r2SCAN ΔSCF on r2SCAN+rVV10 geometries run on amorphous InGaZnO4 with 6.9 OH per nm², surface Ga atom (bonded to 4 O, and to N of the adsorbate; 0.8 Å below the adsorbate-free surface's top heavy atom; one of 2 alike) beside intact adsorbed ZrCp(NMe2)3, coverage 0.86 per nm² (remark: its lab check passed, but had no case like this; one small patch, and a learned potential made the glass; the surface is metastable, as it has a lower form; its calibration, in a metal, may not carry over; at best metastable, as a reacted form is lower) finished: Ga 2p3/2 XPS peak position on a binding-energy scale zeroed at the adsorbate-free surface's vacuum level and calibrated with one measured line = 1121.95 eV
r2SCAN+rVV10 run on Si(001)-2×1 with all other surface sites capped by H, band of the bend of SiH bonded to Cl and two Si (the higher in wavenumber of 2 such; one mode per cell) at the reacting site before the step Cl* + H* → HCl(g) (with one atom from each of two neighbouring top atoms that aren't dimerised (SiH-Cl and GeH-H); each site atom also has an outer H), lateral cell size 2.4 nm² finished: ω_harm = 772 cm⁻¹, harmonic wavenumber after deuteration (H → D) = 563 cm⁻¹
RPBE//rev-vdW-DF2 run on cyclo[C(C(C)(CH3))CHCHC(CH2)CHCH](ads) → cyclo[C(C(C)(CH2))CHCHC(CH2)CHCH](ads) + H(ads) on Ru(0001) (remark: not checked against measurements) finished: energy of reaction with all species adsorbed separately = 0.24 eV
r2SCAN+rVV10 run on SiMe3(NMe2) adsorbed on α-cristobalite SiO2(101) with 4.9 single silanols per nm², coverage 0.61 per nm², intact finished: shortest H-bond distance r(H···N), surface O-H donor = 1.56 Å, largest change in Si–N bond distance upon adsorption = 0.043 Å, largest change in C–N bond distance upon adsorption = 0.019 Å, largest change in Si–C bond distance upon adsorption = -0.013 Å
r²SCAN run on baddeleyite-type HfO2, C interstitial defect, total spin moment of 0 μB in the +4 charge state and 1 μB in the +3 charge state, with a metastable structure in the +4 charge state (remark: one charge is never the lowest (negative U); such values missed their lab check) finished: FWHM at 0 K of the luminescence from electron capture by a centre of charge +4 = 0.49 eV